Calculations on an O atom (of a hydroxyl; neighbours Ga at 2.12 Å (which has 6 O), In at 2.18 Å (6 O), In at 2.33 Å (6 O); H at 0.978 Å; 0.98 Å from the defect) at interstitial H (charge +1; as a hydroxyl; nearest metals In at 2.6 Å, In at 2.8 Å, Ga at 2.8 Å, In at 2.9 Å and Ga at 3.1 Å) in amorphous In-Ga-Zn-O (In:Ga:Zn = 2:1:1) (broadening of 1 eV, energy axis shifted so the ZnO peak matches experiment) with LAK with a full core hole on r2SCAN geometries (remark: such values missed their lab check; a learned potential made the glass) yield a leading-edge position of the O K-edge XAS at σ_abs = 0.25 Mb of 533.69 eV, a centroid energy of the O K-edge absorption spectrum between 528 and 548 eV of 539.28 eV and a position of the only O K-edge absorption peak of 535.8 eV.
Calculations on O-site F paired with O-site F in monoclinic HfO2 (charge -1, spin 1/2, on the O site with 3 Hf at a mean 2.08 Å and the O site with 3 Hf at a mean 2.08 Å, about C1 symmetry, nucleus: Hf with 6 O at 2.03 to 2.34 Å, 3.08 Å from the atom with the most spin) with HSE06 yield an atomic spin population (Voronoi partitioning) of 0.171 electrons, a s-projected spin magnetization within the atom's PAW sphere of 0.001 electrons, a p-orbital spin population in the atom's PAW sphere of 0.003 electrons and an integrated d spin density inside the atomic PAW sphere of 0.122 electrons.
With LAK + Boltzmann transport with a constant mean free path, we obtain for HfRhSi [Pnma, no. 62] (at the r2SCAN equilibrium geometry, lattice constants ordered b < a < c) (remark: the same calculation in r2SCAN missed its lab check) a Hall carrier density at 295 K from the absolute value of the average Hall coefficient of 9.05 ×10²² cm⁻³ and a 295 K Hall mobility per nm of MFP of 0.414 cm²/(V s).
With r2SCAN+rVV10, we obtain for the etch step *Ga + *NH2 + HF(g) → *Ga-F + NH3(g) (HF turning NH2 into NH3; once the site has reacted with 2 HF) on bare GaN(10-10) (0.99 nm² cell) a ZPE correction to Ea (adsorbed state → TS) of -0.14 eV, a zero-point correction to the barrier measured from the separated reactants of -0.06 eV, a zero-point energy correction to the adsorption energy prior to reaction of 0.08 eV and a zero-point correction ΔE_ZPE to the energy of reaction from isolated reactants to isolated products of -0.05 eV.
Calculations on an O atom (bonded to 2 In, 1 Ga and 1 Zn; 2.82 Å from the defect) at an O vacancy holding two H (charge +2; as one H on metal and a hydroxyl; the missing O was bonded to 3 In and 1 Ga; nearest metals Ga at 1.8 Å, In at 2.3 Å, In at 2.3 Å, In at 2.3 Å and In at 3.5 Å) in amorphous In-Ga-Zn oxide (In:Ga:Zn = 5:1:3) with r2SCAN (remark: not checked against measurements; a learned potential made the glass; without the cell's charged background, about 0.2 eV higher per unit of positive charge; with the core hole its sign may differ) yield an O 1s BE shift (initial state only) vs. mean O BE of the defect-free film of 0.53 eV and an O 1s BE shift (initial state only, same atom, defective minus pristine) of 0.49 eV.
With PBEsol on rescaled r2SCAN geometries, we obtain for a free-standing 0.46 nm diameter [111] nanowire of Al3Sc [Pm-3m, no. 221] (7 atoms/cell, cell formula Al5Sc2, 300 K, I ∥ wire axis) (remark: not checked against measurements; partly reconstructed from the ideal cut; its moments gain little, and may vanish with more k-points) a ballistic Landauer conductance at μ − EF = -0.2 eV of 1.01 G₀, a ballistic Landauer conductance at μ − EF = -0.1 eV of 1.02 G₀, a ballistic Landauer conductance at μ − EF = +0.1 eV of 1.94 G₀ and a ballistic Landauer conductance at μ − EF = +0.2 eV of 1.74 G₀.
Calculations on tetragonal (P42/nmc) Hf0.5Zr0.5O2 with Sb on 18.8% of the cation sites and compensating vacancies on 4.69% of the O sites (stress-free, one quasi-random Hf13Zr13Sb6O61 cell) with LDA (remark: the same calculation in r2SCAN+rVV10 missed its lab check; the tetragonal cell is distorted, and is tetragonal only on average; the cell is held, and may deform if free) yield a mean static relative permittivity at constant strain of 45.0, a lowest principal static dielectric constant at constant strain of 33.0, an intermediate principal clamped static permittivity ε^S of 40.9 and a largest eigenvalue of the static dielectric tensor at fixed strain of 61.1.
Calculations on the breakup of surface-bound CH2CH into surface-bound CH2C and H fragments on (021)-oriented, Si-terminated C49 TiSi2 (crystal axes chosen so that a < c < b) with optB88-vdW//rev-vdW-DF2 (remark: the same calculation in rev-vdW-DF2 missed its lab check) yield an ETS − EIS, with the adsorbed reactant as initial state of 0.78 eV.
Calculations on Zr at a substitutional site in Si with r2SCAN with HSE06 band edges yield a lowest thermodynamically stable charge state of 0.00 e.
With a collision-limit estimate on PBE0-D3(BJ), we obtain for the gas-phase reaction SiMe3Br → SiMe2Br + Me (remark: not checked against measurements) a log10(k∞,max/s⁻¹) at 200 °C of -21.9, a log10(k∞,max/s⁻¹) at 300 °C of -14.8 and a log10(k∞,max/s⁻¹) at 400 °C of -9.8.
With r2SCAN ΔSCF on HSE06 geometries, we obtain for an O atom (bonded to 2 Ga at 1.78 to 1.93 Å and 1 Al at 1.92 Å; 2.7 Å from the defect's centre; 0.7 Å into the amorphous InGaZnO4 from the interface) at an O vacancy with added F (charge +1; 2.3 Å into the amorphous InGaZnO4 from the interface) in a stack of a-Al2O3 on a-InGaZnO4 (remark: atoms' shifts narrowly missed their lab check; one small model of the interface) a ΔEB(O 1s) referenced to the average line position inside the a-InGaZnO4 layer without the defect of 0.63 eV.
With PBEsol ΔSCF on HSE06 geometries, we obtain for a Si atom (bonded to 3 N at 1.73 to 2.10 Å and 1 Ga at 2.52 Å; 2.5 Å from the defect's centre; 1.7 Å into the amorphous Si3N4 from the interface at the Ga face (0001) of GaN) at a Ga dangling bond (backed by three N) (charge -1; 0.5 Å into the GaN from the interface at the Ga face (0001) of GaN) in a stack of slab of GaN with Si3N4-covered polar faces (remark: atoms' shifts narrowly missed their lab check; one small model of the interface; the defect has rebonded away from its first site; the frozen core made Si's shifts 12% too large in test molecules) a Si 2p BE shift vs. the same atom without the defect of -1.31 eV, an initial-state Si 2p binding energy shift relative to the same atom in the defect-free structure of -0.98 eV and a final-state relaxation contribution to the Si 2p BE shift vs. the same atom with no defect of -0.33 eV.
Calculations on O vacancy with added H near the amorphous HfO2/amorphous In2O3 interface (1.0 Å from interface 1 on the amorphous HfO2 side) with HSE06 (remark: one site in one model; a lower structure may be missing; the passivant doesn't stay bonded at the defect; a nearby site is lower; a lower state of another sort isn't counted; its depth differs with its charge; not checked against measurements) yield an energy to release H to an interstitial site 5.4 Å into amorphous HfO2, Fermi level at the VBM of amorphous In2O3 of 0.19 eV, an energy to release H to an interstitial site 5.4 Å into amorphous HfO2, Fermi level at mid-gap of amorphous In2O3 of 0.19 eV and a H dissociation energy to interstitial H 5.4 Å into a-HfO2, EF at the CBM of a-In2O3 of 0.19 eV.
Calculations on a stack of pseudomorphic Si0.75Ge0.25 on Si(001) (interface no. 2) with HISS (remark: the same calculation in HSE06 missed its lab check) yield a valence band offset (VBM of Si0.75Ge0.25 less that of Si) of 0.28 eV.
With PBE0-D3(BJ)//ωB97X-D3(BJ), we obtain for Br⁺ fragment ion production via e⁻ + GaBr3(CO) → GaBr2(CO) + Br⁺ + 2e⁻ in the gas phase (remark: not checked against measurements) a thermodynamic threshold energy at 0 K of 15.33 eV.
With r2SCAN ΔSCF on r2SCAN+rVV10 geometries, we obtain for a Ga atom (bonded to 3 C, and to O of the surface) of intact adsorbed GaMe3 on α-SiO2(0001) (quartz) with 9.7 geminal Si–OH groups per nm² (at a coverage of 0.70/nm²) (remark: its lab check passed, but had no case like this; its calibration, in a metal, may not carry over) a BE(Ga 2p3/2) relative to E_vac of the surface prior to adsorption (single-line experimental calibration) of 1122.01 eV.
Calculations on the reaction Hdmap* → dmap* + H* on Al/Ni-terminated NiAl(110) (Hdmap: 1-dimethylamino-2-propanol, dmap: 1-dimethylamino-2-propoxide) with RPBE//rev-vdW-DF2 yield an ETS − EIS, with the adsorbed reactant as initial state of 0.81 eV and an apparent activation energy relative to the gas-phase reactant of 0.69 eV.
With r2SCAN, we obtain for a Zn atom (bonded to 5 O; 1.99 Å from the defect) at an O vacancy (charge +2; the missing O was bonded to 1 In and 3 Zn; nearest metals Zn at 2.0 Å, Zn at 2.1 Å, In at 2.3 Å, Zn at 2.6 Å and In at 3.2 Å) in amorphous InGaZnO4 (remark: such values missed their lab check; a learned potential made the glass) a C_Q(⁶⁷Zn) of 21.1 MHz and a quadrupole asymmetry parameter η of 0.69.
Calculations on the breakup of the free negative ion AlF2Br⁻ into AlFBr and F⁻ fragments with ωB97M-V//ωB97X-D3(BJ) (remark: not checked against measurements) yield a reaction energy for dissociation at 0 K of 4.33 eV.
Calculations on a slab model of the monoclinic ZrO2 (100) surface (P21/c, free-standing, 6 cation layers) (2 HCl(ads) per side per cell, cell area 28 Å²) with one-shot HSE06 on r2SCAN+rVV10 orbitals and geometries (remark: not checked against measurements; sensitive to the arrangement of H) yield a change in ionization potential relative to the bare film (from the bulk VBM, averaged over both surfaces) of 0.87 eV.
Calculations on tetragonal (P42/nmc) ZrO2 with Gd on 12.5% of the cation sites and Nb on 12.5% of the cation sites (stress-free, one quasi-random Zr24Gd4Nb4O64 cell) with r2SCAN+rVV10 yield a mean Bader net atomic charge on gadolinium of 2.23 e, a mean Bader net atomic charge on zirconium of 2.70 e, a mean Bader net atomic charge on niobium of 2.83 e and a mean Bader net atomic charge on oxygen of -1.33 e.
Calculations on a B interstitial in BN [F-43m, no. 216] (+2 charge state, S = 1/2, near-C3v symmetry) with HSE06 (remark: this charge is never the stable one) yield a total net spin on boron atoms of 0.74 electrons and a total net spin on nitrogen atoms of 0.26 electrons.
With optB86b-vdW, we obtain for a bilayer of α-In2Se3 (fourfold side up) on α-In2Se3 (fourfold side down) in AbBcA BaCcB stacking (at +4% biaxial strain, sites lettered from the bottom, anions in capitals) (remark: not checked against measurements; rough, as the gap is nearly or fully closed) a change in electrostatic potential from the bottom vacuum to the top vacuum of 29.7 mV, an in-plane rigid-layer mode frequency of 14.4 cm⁻¹, a rigid-layer breathing mode frequency of 22.8 cm⁻¹ and an average electrostatic potential at the top-layer atoms relative to the bottom-layer atoms of 31.3 mV.
With r2SCAN+rVV10, we obtain for a rearranged bare (010)-oriented beta-Ga2O3 surface after adsorbing 7.3 × 10¹⁴ H atoms/cm² (A = 1.37 nm² per surface cell) (remark: a rebuilt layer, which a real surface needn't reach) a valence band maximum of the slab's upper half relative to vacuum of -6.37 eV and an E_LUMO − E_vac for the upper half of the slab of -2.77 eV.
With r2SCAN, we obtain for Si in an interstitial position in ZnSe a net atomic charge of Si from Bader analysis, defect charge state +2 of 0.62 e, a net atomic charge of Si from Bader analysis, defect charge state +1 of 0.52 e, a net atomic charge of Si from Bader analysis, defect charge state 0 of 0.64 e and a net atomic charge of Si from Bader analysis, defect charge state -1 of 0.24 e.
Calculations on MoNiP [P-62m, no. 189] (r²SCAN geometry) with LAK + Boltzmann transport with a constant mean free path (remark: not checked against measurements) yield an orbital magnetoresistance with the field perpendicular to the current (three-axis average, field × mean free path = 100 T nm) of 0.77 %, an orbital magnetoresistance with the field perpendicular to the current (three-axis average, field × mean free path = 1000 T nm) of 22 %, a longitudinal orbital magnetoresistance Δρ/ρ at Bℓ = 100 T nm, averaged over three axes of 0.27 % and a longitudinal orbital magnetoresistance Δρ/ρ at Bℓ = 1000 T nm, averaged over three axes of 5.6 %.
With rev-vdW-DF2 on r2SCAN+rVV10 geometries, we obtain for the reaction Si-O + NH3 → Si-NH2 + H-O of one molecule with one Si-O bond in amorphous SiOₓ with x = 1.75 (modelled as Si40O70) (lowest found in a search over such bonds) (remark: the same calculation in r2SCAN+rVV10 missed its lab check on reaction energies; the glass is a bond-switching model) an E(product) − E(empty glass) − E(free molecule) of -0.08 eV.
With r2SCAN with HSE06 band edges, we obtain for interstitial As in rutile SnO2 [P42/mnm] (remark: a lower state may be missing) a most positive stable charge state of 5 e and a lowest thermodynamically stable charge state of 0.00 e.
With transition-state theory on r2SCAN+rVV10, we obtain for H2O adsorbed on a full inhibitor layer of butylphosphonic acid (bound by BuPO3H2 + OH* → PC4H10O3* + H2O; 3.4 per nm²) on non-crystalline TiO2 with 4.1 surface OH groups per square nanometer (slab cell with a surface area of 1.46 nm²) (remark: this method missed its lab check on layers' densities and losses; one patch of a glass that a learned potential made) an Arrhenius activation energy of molecular desorption at 250 °C of 0.59 eV, a log10(A_des / s⁻¹) for molecular desorption at 250 °C of 16.0, a log10 of the rate constant for non-dissociative desorption in s⁻¹ at 150 °C of 8.9, a log10 of the rate constant for non-dissociative desorption in s⁻¹ at 250 °C of 10.3, a log10 of the rate constant for non-dissociative desorption in s⁻¹ at 350 °C of 11.2 and a log10 of the rate constant for non-dissociative desorption in s⁻¹ at 450 °C of 11.8.
With RPBE//rev-vdW-DF2, we obtain for CH2CH2I(ads) → CH2ICH(ads) + H(ads) on the W(110) surface (remark: not checked against measurements) a surface reaction energy ΔE, each adsorbate in its own cell of -0.26 eV.
Calculations on molecular N2 trapped interstitially in an amorphous In/Ga/Zn oxide, In:Ga:Zn = 4:2:3 (at a site beside a void where it rests at charge 0 as an N2 molecule, with N bonded to Zn at 2.42 Å, and N bonded to Zn at 2.27 Å, Fermi level at the conduction band minimum, against N2 gas) with HSE06 (remark: a learned potential made the glass; not checked against measurements; without dispersion; one site in one model) yield a formation energy in charge state 0 of 1.70 eV.
With PBE0-D3(BJ)//ωB97X-D3(BJ), we obtain for the gas-phase EI fragmentation AsFBr + e⁻ → [AsBr]⁺ + F + 2e⁻ (remark: not checked against measurements) a thermodynamic threshold energy at 0 K of 13.01 eV.